First-principles data

At the PBEsol level, BaSrNi2O6 (No. 187) (remark: doubtful: the cell and its end members may not have kept one structure) shows a mixing enthalpy with respect to P63/mmc BaNiO3 and P63/mmc SrNiO3 of 10.75 meV/atom.